{"formula": "PbMg3Ga8Sn4N16", "sg": "I-4m2, No. 119", "xc": "r2SCANh", "net magnetization [Bohr magnetons per atom]": 0.0}
{"formula": "SrNi4Sn2", "sg": "I4/mcm, No. 140", "xc": "LDA", "net magnetization [Bohr magnetons per atom]": 0.0}
{"formula": "RhGa3", "sg": "P42/mnm", "xc": "r2SCAN", "net magnetization [Bohr magnetons per atom]": 0.0}
{"formula": "Ba2ThHf6O16", "sg": "R-3, No. 148", "xc": "r2SCAN", "net magnetization [Bohr magnetons per atom]": 0.0}